{"formula": "LaHI2", "sg": "R3m, no. 160", "xc": "rVV10", "wavenumber of the lowest-lying optical phonon at the Brillouin zone centre (negative if imaginary) [cm⁻¹]": 69.78}
{"formula": "ZrCrNb2C4", "sg": "C2/m", "xc": "MACE-MPA-0 (machine-learned potential)", "cell volume per atom [Å3/atom]": 11.2}
{"formula": "Gd6GeTe3Se2", "sg": "C2/m, no. 12", "xc": "MACE-MPA-0 (machine-learned potential)", "remark": "not the ground state", "Hill shear modulus [GPa]": 33.61, "Hill-averaged Young's modulus [GPa]": 84.54, "Poisson's ratio (Voigt–Reuss–Hill average)": 0.258, "longitudinal sound speed in the polycrystalline material [km s⁻¹]": 3.656, "polycrystalline shear wave velocity [km s⁻¹]": 2.090, "Debye temperature from elastic constants [K]": 227.7}
{"formula": "CuSrS2", "sg": "Cmcm, no. 63", "xc": "MACE-MPA-0 (machine-learned potential)", "ΔHf [eV per atom]": -1.12}
{"formula": "Ga3FeLa", "sg": "I4mm, no. 107", "xc": "GGA-PBEsol", "N(E) within ~0.2 eV of EF [states/eV per atom]": 1.002, "spin polarisation in the vicinity of the Fermi level [%]": -49.07, "maximum spin magnetic moment on a single atom [Bohr magnetons]": 1.820}
{"formula": "Zn2HgMgTeSe3", "sg": "Cm, no. 8", "case": "-1.5% (001) biaxial strain", "xc": "HSE", "computed electronic band gap [eV]": 1.73}
{"formula": "Ti2Sr2Sb2OF2", "sg": "I4/mmm, no. 139", "case": "+1.5% (001) biaxial strain", "xc": "r²SCAN", "cell volume per atom [Å3/atom]": 19.9}
{"formula": "Mg6Te5Se", "sg": "C2/m", "case": "-2.4% uniaxial strain along [010]", "xc": "HSE", "computed Eg (direct) [eV]": 1.312, "hole effective mass (harmonic mean over directions) [m_e]": 0.331, "elastic strain energy [meV/atom]": 4.102, "uniaxial stress (+ tensile, − compressive) [GPa]": -2.200}
{"formula": "Cu2BeSiTeSe3", "sg": "Cm, no. 8", "xc": "PET-OMat-S (machine-learned potential)", "energy measured from that of the P1 ordering with an unlike-pair fraction of 67% [meV/atom]": 27.81}
{"formula": "ScNaSe2", "sg": "P6_3/mmc, no. 194", "xc": "HSE", "computed electronic band gap [eV]": 2.14}
{"formula": "GeWSSe3", "sg": "Pm, no. 6", "xc": "rVV10", "cell volume per atom [Å3/atom]": 23.4}
{"formula": "Ca5Se4Te", "sg": "I4/m", "xc": "r²SCAN", "cell volume per atom [Å3/atom]": 27.5}
{"formula": "CrF6", "sg": "R-3, no. 148", "xc": "HSE", "computed Eg (direct) [eV]": 3.462}
{"formula": "chalcopyrite MgGeAs2", "xc": "WC", "computed Eg (direct) [eV]": 0.658}
{"formula": "TiZrHf2N4", "sg": "C2/m, no. 12", "case": "uniaxial [100] strain of +1%", "xc": "MACE-MPA-0 (machine-learned potential)", "cell volume per atom [Å3/atom]": 11.4}
{"formula": "C5H5NTe3", "sg": "P-1", "xc": "LAK", "remark": "doubtful: it includes the strain energy of another functional's geometry", "ΔHf [eV per atom]": 0.26}